DFT results

NiMgSi3 (Cmmm) by DFT (r2SCAN) (remark: elastically unstable) => mass per unit volume 3.63 g/cc
C9H5ClCrO3 (P212121) by r²SCAN+rVV10 => mean atoms-in-molecules (AIM) basin volume for Cr 8.9 Å3, mean atoms-in-molecules (AIM) basin volume for H 5.9 Å3, mean atoms-in-molecules (AIM) basin volume for C 10.2 Å3, mean atoms-in-molecules (AIM) basin volume for O 19.4 Å3, mean atoms-in-molecules (AIM) basin volume for Cl 31.0 Å3
PdSrSi (P213) by DFT (r2SCAN) => density of states at the Fermi level 0.20 per eV per atom
Ni4Y3Ge4 (Immm) by DFT (r2SCAN) => maximum ρλ over the transport axes 29.0 ×10⁻¹⁶ Ω m²
TiNbNi2 (P4/mmm) by DFT (r2SCAN) => spectral reflectance R(λ) at 450 nm 48 %, spectral reflectance R(λ) at 550 nm 45 %, spectral reflectance R(λ) at 633 nm 52 %, spectral reflectance R(λ) at 650 nm 55 %
Pd2CuO5 (C2/c) by DFT (r2SCAN) => G 71.1 GPa, E 189 GPa, Poisson's ratio ν 0.33, mass per unit volume 6.93 g/cc, bulk modulus (K) 183 GPa, elastic anisotropy index Aᵁ 1.0
ReGaSi (P4/nmm) by DFT (r2SCAN) => first-order pressure coefficient of the electronic gap -3.8 meV/GPa, calculated derivative of the band gap with respect to ln V 0.83 eV, calculated hydrostatic deformation potential of the lowest direct gap (dE/d ln V) 1.21 eV, bulk modulus (K) 221 GPa
Pd6MoMg (P4/mmm) by DFT (r2SCAN) => cell volume per atom 15.0 Å³ per atom
Co3TaSc2 (Cmmm) by DFT (r2SCAN) => principal EFG component V_zz at the Sc site 0.86 ×10²¹ V/m², scandium electric field gradient (EFG) asymmetry parameter 0.60, magnitude of e²qQ/h at the Sc site 4.60 MHz, max. NQR freq. (Sc) 0.949 MHz, principal EFG component V_zz at the Ta site -8.25 ×10²¹ V/m², tantalum electric field gradient (EFG) asymmetry parameter 0.94
C24H16N2 (P-1) by r²SCAN+rVV10 => hole eff. mass (11° from c) 0.87 m_0, effective hole mass 6° away from the [1−10] direction 6.0 m_0, effective hole mass 17° away from the [110] direction 25 m_0
double perovskite IrMgGd2O6 by DFT (r2SCAN) (remark: Some of its fitted couplings may be false, so none of these values can be relied on) => Curie–Weiss temperature -9.1 K
PdLa3Ge3 (C2/m) by DFT (r2SCAN) => La 5d orbital occupancy per atom 2.1, centroid of the occupied La 5d PDOS (E_F = 0) -2.15 eV, La 4f orbital occupancy per atom 0.2, centroid of the occupied La 4f PDOS (E_F = 0) -1.69 eV, Pd 4d orbital occupancy per atom 9.2, centroid of the occupied Pd 4d PDOS (E_F = 0) -3.37 eV
WPt6Cu (P4/mmm) by DFT (r2SCAN) => formation energy per atom -0.24 eV per atom
InKCs2As2 (Ibam) by hybrid DFT (HSE06) => calculated electronic band gap 1.44 eV
Ni6SrGe4 (P-6m2) by DFT (r2SCAN) => mean atoms-in-molecules (AIM) basin volume for Sr 15.9 Å3, mean atoms-in-molecules (AIM) basin volume for Ni 12.6 Å3, mean atoms-in-molecules (AIM) basin volume for Ge 15.4 Å3
NiMg2SbO6 (P21/m) by r²SCAN+U => magnitude of e²qQ/h at the Sb site 186 MHz, max. NQR freq. (Sb) 54.0 MHz